transition-state theory on rev-vdW-DF2//r²SCAN+rVV10 predicts that the reaction Hf(MeCp)2Me2 → Hf(MeCp)2Me* + Me* (Hf(MeCp)2Me2 = dimethylbis(methylcyclopentadienyl)hafnium) at a full inhibitor layer of butanethiol (bound by BuSH → C4H9S* + ½ H2; 6.1 per nm²) on bare Cu(111) (1.48 nm² cell, gas at 10 Pa) (remark: not checked against measurements; a higher saddle may lie on the way; a surface atom is drawn up, over an unknown barrier; from a constrained structure, not a true saddle; the top may be a constrained point on the way into the layer; with estimated vibrations) has an Ea(from adsorbed state, 250 °C) in the Arrhenius rate law of 3.43 eV, a log k (base 10, k in s⁻¹) for the surface reaction from the adsorbed state at 250 °C of -20.9 and a log10(r_fwd / s⁻¹) per site at 250 °C, reverse reaction neglected of -32.0.